{"compound": "MgCl₂(101̄4)", "system": "reaction Mg* + 2 Cl* + PEt3(g) → Mg vacancy + MgCl2(PEt3)(g) at a top Mg atom (originally bonded to 5 Cl), 1.56 nm² surface cell", "method": "r2SCAN+rVV10", "remark": "not checked against measurements", "overall reaction energy, normalised to the number of atoms removed [eV]": 2.09}